When aniline adsorbed on SiO2(101) (α-cristobalite, 4.9 Si-H/nm²) (1.63 nm² periodic slab model) is calculated with optB88-vdW//r²SCAN+rVV10 (remark: not checked against measurements), the molecular E_ads, negative for exothermic adsorption is -0.58 eV.

When WCl5 adsorbed on a full inhibitor layer of acetic acid (bound by AcOH + NH2* → C2H3O2* + NH3; 4.3 per nm²), less one molecule per cell, on amorphous Si3N4 with 4.3×10¹⁴ cm⁻² NH2 and 4.3×10¹⁴ cm⁻² NH (1.16 nm² periodic slab model) is calculated with rev-vdW-DF2//r²SCAN+rVV10 (remark: not checked against measurements; one patch of a glass that a learned potential made; the slab has a lower form), the molecular E_ads, negative for exothermic adsorption is -1.11 eV.